DFT results

We ran DFT-r2SCAN on C2 Si1 W1 (R3m, No. 160) and found that its unit-cell edge length a is 3.101 Å, its c is 16.77 Å, its density is 8.415 g/cm3, its average nearest-neighbour interatomic distance is 1.931 Å, its shortest Si–neighbor distance in the first coordination shell is 1.870 Å and its distance from Si to its farthest first-shell neighbor is 1.958 Å.
We ran rev-vdW-DF2 on Pt1 S6 Sn1 Ti1 (R3, No. 146) (biaxial ε<sub>∥</sub> = -1%, (0001) plane) and found that its harmonic mean of the directional hole effective masses is 1.131 m_e, its strain-induced change in total energy is 1.830 meV atom⁻¹ and its mean in-plane stress (negative in compression) is -1.344 GPa.